Computed values

Compound & System & Theory & Result \\
\hline
ligand-exchange intermediate for ReF$_6$(g) + AlI$_3$(g) → ReF$_5$I(g) + AlFI$_2$(g) & doublet, with both the old and the new bonds & ωB97X-D3(BJ) & Re-F bond length (bond that breaks during the reaction) 2.22 Å; bond order (Mayer) of the Re–F bond broken on going from reactants to products 0.32; Al-I bond length (bond that breaks during the reaction) 2.63 Å; bond order (Mayer) of the Al–I bond broken on going from reactants to products 0.61; Re–I distance (bond formed in the reaction) 2.75 Å; MBO(Re–I) for the bond formed during the reaction 0.83 \\
the transition state of the gas-phase ligand exchange ReF6 + BCl3 → ReClF5 + BCl2F & doublet path, step 1 of 2 & ωB97X-D3(BJ) & Re-F bond length (bond that breaks during the reaction) 1.95 Å; bond order (Mayer) of the Re–F bond broken on going from reactants to products 0.67; B-Cl bond length (bond that breaks during the reaction) 1.83 Å; bond order (Mayer) of the B–Cl bond broken on going from reactants to products 1.01; Re–Cl distance (bond formed in the reaction) 2.81 Å; MBO(Re–Cl) for the bond formed during the reaction 0.37 \\